DFT results

formula; symmetry; method; magnetization M [Bohr magnetons per atom]
W2B3; Imm2; DFT-r2SCAN; 0.0
La3Mg4Rh4; Immm; DFT-r2SCAN; 0.0